Within DFT-r2SCAN, Al0.75Sc0.25N (wurtzite), Zn content 2.08% and Hf content 2.08% of cation sites (σ = 0, Al34Sc12HfZnN48 SQS (one configuration), homogeneous P reversal, wurtzite → h-BN-like → inverted wurtzite) (remark: not checked against measurements) is found to have a ΔEsw (switching barrier) of 123.4 meV per formula unit, a total energy change on polarization reversal with the dopant configuration frozen of 6.6 meV per formula unit and a half of the polarisation reversal 2P_s along the c-axis of 116.0 μC/cm2.

Within DFT-r2SCAN, ZnO (wurtzite), Ga content 8.33% of cation sites, compensating cation vacancies 4.17% of cation sites (σ = 0, Zn42Ga4O48 SQS (one configuration), homogeneous P reversal, wurtzite → h-BN-like → inverted wurtzite) (remark: not checked against measurements) is found to have a ΔEsw (switching barrier) of 92.7 meV per formula unit and a total energy change on polarization reversal with the dopant configuration frozen of 1.1 meV per formula unit.

Lu-doped polar orthorhombic ZrO2 (Pca2₁) with Lu on 6.25% of cation sites and charge-compensating vacancies on 1.56% of O sites ((001) film, +2% biaxial strain, Zr30Lu2O63 SQS cell, homogeneous polarization switching with polar and spacer layers interchanged) was studied in HSE06 on r²SCAN+rVV10 geometries (remark: not checked against measurements; the path passes a structure below both polar states; may be too low, as this method's own top may lie elsewhere), where its ΔEsw (switching barrier) equals 6.0 meV per formula unit.

polar orthorhombic (Pca21) HfO2 with Sc on 6.25% of the cation sites and compensating vacancies on 1.56% of the O sites ((111) film at +3% biaxial strain, one quasi-random Hf30Sc2O63 cell, uniform polarization reversal with oxygen crossing the cation planes, through Pbcm) was studied in DFT (LDA) (remark: not checked against measurements), where its ΔEsw (switching barrier) equals 180.7 meV per formula unit, its total energy change on polarization reversal with the dopant configuration frozen equals -6.2 meV per formula unit and its half of the polarisation reversal 2P_s along the c-axis equals 72.4 μC/cm2.

Within r²SCAN+rVV10, polar orthorhombic (Pca21) HfO2 with Be on 3.12% of the cation sites and compensating vacancies on 1.56% of the O sites ((001) film at -2% biaxial strain, one quasi-random Hf31BeO63 cell, uniform polarization reversal through the tetragonal structure) (remark: not checked against measurements; the tetragonal structure is distorted) is found to have a ΔEsw (switching barrier) of 60.5 meV per formula unit, a total energy change on polarization reversal with the dopant configuration frozen of 5.7 meV per formula unit and a half of the polarisation reversal 2P_s along the c-axis of 55.7 μC/cm2.

Gd-doped polar orthorhombic HfO2 (Pca2₁) with Gd on 12.5% of cation sites and charge-compensating vacancies on 3.12% of O sites ((001)-oriented film at +2% biaxial strain, single Hf28Gd4O62 special quasirandom structure, lowest unconstrained polarization-switching path found for 32 formula units) was studied in r²SCAN+rVV10 (remark: not checked against measurements), where its ΔEsw (switching barrier) equals 36.7 meV per formula unit.

Within DFT (LDA), polar orthorhombic Hf0.5Zr0.5O2 containing Si on 6.25% of cation sites and uncompensated V_O on 1.56% of O sites (stress-free, one Hf15Zr15Si2O63 SQS, homogeneous ferroelectric reversal along the tetragonal-mediated path) (remark: not checked against measurements; the tetragonal structure is distorted) is found to have a ΔEsw (switching barrier) of 47.1 meV per formula unit, a total energy change on polarization reversal with the dopant configuration frozen of 35.1 meV per formula unit and a half of the polarisation reversal 2P_s along the c-axis of 47.2 μC/cm2.

polar orthorhombic (Pca21) Hf0.5Zr0.5O2 with Ba on 6.25% of the cation sites and Nb on 12.5% of the cation sites (zero external stress, single Hf13Zr13Nb4Ba2O64 SQS cell, concerted ferroelectric switching by O migration across the cation layers via Pbcm) was studied in DFT-r2SCAN (remark: not checked against measurements), where its ΔEsw (switching barrier) equals 89.9 meV per formula unit, its total energy change on polarization reversal with the dopant configuration frozen equals 2.1 meV per formula unit and its half of the polarisation reversal 2P_s along the c-axis equals 66.2 μC/cm2.

Y-doped polar orthorhombic Hf0.25Zr0.75O2 (Pca2₁) with Y on 6.25% of cation sites and charge-compensating vacancies on 1.56% of O sites (stress-free, one Zr23Hf7Y2O63 SQS, homogeneous ferroelectric reversal along the tetragonal-mediated path) was studied in HSE06 on r²SCAN+rVV10 geometries (remark: not checked against measurements), where its ΔEsw (switching barrier) equals 35.2 meV per formula unit.

polar orthorhombic (Pca21) HfO2 with Al on 12.5% of the cation sites and Mo on 6.25% of the cation sites (stress-free boundary conditions, one quasirandom Hf26Al4Mo2O64 simulation cell, whole-cell polarization switching that swaps polar and spacer layers) was studied in DFT-PBEsol (remark: not checked against measurements), where its ΔEsw (switching barrier) equals 19.0 meV per formula unit, its total energy change on polarization reversal with the dopant configuration frozen equals -17.6 meV per formula unit and its half of the polarisation reversal 2P_s along the c-axis equals 35.4 μC/cm2.

polar Pca2₁ orthorhombic ZrO2 (film orientation (011), biaxial strain +2%, switching mode uniform, path with polar and spacer layers exchanged) was studied in DFT-PBEsol (remark: not checked against measurements), where its ΔEsw (switching barrier) equals 44.3 meV per formula unit and its half of the polarisation reversal 2P_s along the c-axis equals 48.8 μC/cm2.

wurtzite BeO with 16.7% Mg on the cation sublattice (σ = 0, Be40Mg8O48 SQS (one configuration), homogeneous P reversal, wurtzite → h-BN-like → inverted wurtzite) was studied in DFT-PBEsol (remark: not checked against measurements), where its ΔEsw (switching barrier) equals 248.5 meV per formula unit and its total energy change on polarization reversal with the dopant configuration frozen equals 0.1 meV per formula unit.

Within DFT-PBEsol, Ba-doped polar orthorhombic Hf0.75Zr0.25O2 (Pca2₁) with Ba on 3.12% of cation sites and charge-compensating vacancies on 1.56% of O sites (zero stress, single Hf23Zr8BaO63 SQS, lowest-energy unconstrained switching path found, 32 f.u. reversed) (remark: not checked against measurements; may be too low) is found to have a ΔEsw (switching barrier) of 51.1 meV per formula unit.

N,Cl-codoped polar orthorhombic ZrO2 (Pca2_1) with N on 3.12% and Cl on 3.12% of the anion sites (zero stress, Zr32O60N2Cl2 supercell, lowest-energy unconstrained polarization switching path found for 32 formula units) was studied in HSE06 on r²SCAN+rVV10 geometries (remark: not checked against measurements), where its ΔEsw (switching barrier) equals 54.2 meV per formula unit.

polar orthorhombic (Pca21) ZrO2 with Zn on 3.12% of the cation sites and compensating vacancies on 1.56% of the O sites ((111) film at +2% biaxial strain, one quasi-random Zr31ZnO63 cell, lowest unconstrained path found for polarization reversal in 32 formula units) was studied in r²SCAN+rVV10 (remark: not checked against measurements), where its ΔEsw (switching barrier) equals 9.9 meV per formula unit.

Within r²SCAN+rVV10, polar orthorhombic (Pca21) HfO2 with Ca on 6.25% of the cation sites and compensating vacancies on 3.12% of the O sites ((001) film at +2% biaxial strain, one quasi-random Hf30Ca2O62 cell, uniform polarization reversal through the tetragonal structure) (remark: not checked against measurements) is found to have a ΔEsw (switching barrier) of 52.0 meV per formula unit, a total energy change on polarization reversal with the dopant configuration frozen of 33.9 meV per formula unit and a half of the polarisation reversal 2P_s along the c-axis of 38.0 μC/cm2.

Within r²SCAN+rVV10, GaN (wurtzite), Be content 25% and Hf content 25% of cation sites (σ = 0, Ga24Be12Hf12N48 SQS (one configuration), homogeneous P reversal, wurtzite → h-BN-like → inverted wurtzite) (remark: not checked against measurements) is found to have a ΔEsw (switching barrier) of 220.3 meV per formula unit, a total energy change on polarization reversal with the dopant configuration frozen of 14.5 meV per formula unit and a half of the polarisation reversal 2P_s along the c-axis of 109.4 μC/cm2.

wurtzite AlN with B on 8.33% of the cation sites and La on 8.33% of the cation sites (stress-free, one quasi-random Al40B4La4N48 cell, uniform polarization reversal through the layered hexagonal structure) was studied in DFT-r2SCAN (remark: not checked against measurements), where its ΔEsw (switching barrier) equals 305.4 meV per formula unit, its total energy change on polarization reversal with the dopant configuration frozen equals -2.9 meV per formula unit and its half of the polarisation reversal 2P_s along the c-axis equals 128.5 μC/cm2.

Y-doped polar orthorhombic HfO2 (Pca2₁) with Y on 12.5% of cation sites and charge-compensating vacancies on 3.12% of O sites ((111)-oriented film at +2% biaxial strain, single Hf28Y4O62 special quasirandom structure, lowest unconstrained polarization-switching path found for 32 formula units) was studied in r²SCAN+rVV10 (remark: not checked against measurements), where its ΔEsw (switching barrier) equals 30.0 meV per formula unit.

polar orthorhombic (Pca21) ZrO2 with Ca on 6.25% of the cation sites and Ta on 12.5% of the cation sites (stress-free, one quasi-random Zr26Ta4Ca2O64 cell, uniform polarization reversal with the polar and spacer layers swapping roles) was studied in DFT-r2SCAN (remark: not checked against measurements; the saddle didn't fully converge; another path to the same state is lower), where its ΔEsw (switching barrier) equals 50.0 meV per formula unit.

Within DFT (LDA), polar orthorhombic (Pca21) ZrO2 with Ca on 3.12% of the cation sites and Nb on 6.25% of the cation sites (zero stress, single Zr29Nb2CaO64 SQS, lowest-energy unconstrained switching path found, 32 f.u. reversed) (remark: not checked against measurements) is found to have a ΔEsw (switching barrier) of 28.2 meV per formula unit.

Within DFT-r2SCAN, polar orthorhombic (Pca21) HfO2 with Si on 3.12% of the cation sites and Ti on 3.12% of the cation sites (stress-free boundary conditions, one quasirandom Hf30SiTiO64 simulation cell, whole-cell polarization switching that swaps polar and spacer layers) (remark: not checked against measurements) is found to have a ΔEsw (switching barrier) of 28.4 meV per formula unit, a total energy change on polarization reversal with the dopant configuration frozen of 1.3 meV per formula unit and a half of the polarisation reversal 2P_s along the c-axis of 44.8 μC/cm2.

Within DFT-r2SCAN, wurtzite AlN with Li on 8.33% of the cation sites and Si on 16.7% of the cation sites (stress-free, one quasi-random Al36Si8Li4N48 cell, lowest unconstrained path found for polarization reversal in 48 formula units) (remark: not checked against measurements) is found to have a ΔEsw (switching barrier) of 89.0 meV per formula unit.

Within DFT-PBEsol, polar orthorhombic (Pca21) HfO2 with Y on 6.25% of the cation sites and compensating vacancies on 1.56% of the O sites ((001) film at +3% biaxial strain, one quasi-random Hf30Y2O63 cell, uniform polarization reversal with oxygen crossing the cation planes, through Pbcm) (remark: not checked against measurements) is found to have a ΔEsw (switching barrier) of 171.1 meV per formula unit, a total energy change on polarization reversal with the dopant configuration frozen of 4.2 meV per formula unit and a half of the polarisation reversal 2P_s along the c-axis of 72.5 μC/cm2.

Within DFT-r2SCAN, polar orthorhombic (Pca21) Hf0.5Zr0.5O2 with Sc on 3.12% of the cation sites and P on 3.12% of the cation sites (zero external stress, single Hf15Zr15ScPO64 SQS cell, concerted ferroelectric switching by O migration across the cation layers via Pbcm) (remark: not checked against measurements) is found to have a ΔEsw (switching barrier) of 164.8 meV per formula unit, a total energy change on polarization reversal with the dopant configuration frozen of 2.4 meV per formula unit and a half of the polarisation reversal 2P_s along the c-axis of 75.5 μC/cm2.

Zn-doped polar orthorhombic Hf0.5Zr0.5O2 (Pca2₁) with Zn on 3.12% of cation sites and charge-compensating vacancies on 1.56% of O sites (biaxially strained (0%) (111) film, single Zr16Hf15ZnO63 SQS, coherent polarization reversal, O-crossing path through Pbcm (cation planes traversed)) was studied in DFT (LDA) (remark: not checked against measurements), where its ΔEsw (switching barrier) equals 144.7 meV per formula unit, its total energy change on polarization reversal with the dopant configuration frozen equals 0.6 meV per formula unit and its half of the polarisation reversal 2P_s along the c-axis equals 66.3 μC/cm2.

Ho-doped polar orthorhombic HfO2 (Pca2₁) with Ho on 6.25% of cation sites and charge-compensating vacancies on 1.56% of O sites (stress-free, one Hf30Ho2O63 SQS, homogeneous ferroelectric reversal along the tetragonal-mediated path) was studied in DFT-PBEsol (remark: not checked against measurements; the tetragonal structure is distorted), where its ΔEsw (switching barrier) equals 62.5 meV per formula unit, its total energy change on polarization reversal with the dopant configuration frozen equals 15.6 meV per formula unit and its half of the polarisation reversal 2P_s along the c-axis equals 49.7 μC/cm2.

polar orthorhombic HfO2 with Sn substituting for 6.25% of the cations ((001) film, -2% biaxial strain, Hf30Sn2O64 SQS cell, homogeneous polarization switching with polar and spacer layers interchanged) was studied in DFT (LDA) (remark: not checked against measurements), where its ΔEsw (switching barrier) equals 79.0 meV per formula unit, its total energy change on polarization reversal with the dopant configuration frozen equals 0.0 meV per formula unit and its half of the polarisation reversal 2P_s along the c-axis equals 61.2 μC/cm2.

Within DFT-PBEsol, polar orthorhombic (Pca21) HfO2 with La on 6.25% of the cation sites and Ta on 6.25% of the cation sites (biaxially strained (0%) (001) film, single Hf28La2Ta2O64 SQS, coherent polarization reversal, O-crossing path through Pbcm (cation planes traversed)) (remark: not checked against measurements) is found to have a ΔEsw (switching barrier) of 155.6 meV per formula unit, a total energy change on polarization reversal with the dopant configuration frozen of 0.0 meV per formula unit and a half of the polarisation reversal 2P_s along the c-axis of 68.7 μC/cm2.

Within r²SCAN+rVV10, Zn0.67Mg0.33O (wurtzite), Al content 8.33% of cation sites, compensating cation vacancies 4.17% of cation sites (σ = 0, Zn26Mg16Al4O48 SQS (one configuration), homogeneous P reversal, wurtzite → h-BN-like → inverted wurtzite) (remark: not checked against measurements) is found to have a ΔEsw (switching barrier) of 32.2 meV per formula unit and a total energy change on polarization reversal with the dopant configuration frozen of 18.9 meV per formula unit.

Within DFT (LDA), polar orthorhombic (Pca21) ZrO2 with Er on 6.25% of the cation sites and compensating vacancies on 1.56% of the O sites ((111) film at +2% biaxial strain, one quasi-random Zr30Er2O63 cell, uniform polarization reversal through the tetragonal structure) (remark: not checked against measurements) is found to have a ΔEsw (switching barrier) of 19.1 meV per formula unit, a total energy change on polarization reversal with the dopant configuration frozen of 9.2 meV per formula unit and a half of the polarisation reversal 2P_s along the c-axis of 45.3 μC/cm2.

N,F-codoped polar orthorhombic HfO2 (Pca2_1) with N on 1.56% and F on 1.56% of the anion sites (Hf32O62NF cell at zero stress, coherent polarization reversal along the Pbcm pathway, O ions moving across the cation planes) was studied in DFT-PBEsol (remark: not checked against measurements), where its ΔEsw (switching barrier) equals 162.6 meV per formula unit, its total energy change on polarization reversal with the dopant configuration frozen equals 3.2 meV per formula unit and its half of the polarisation reversal 2P_s along the c-axis equals 67.0 μC/cm2.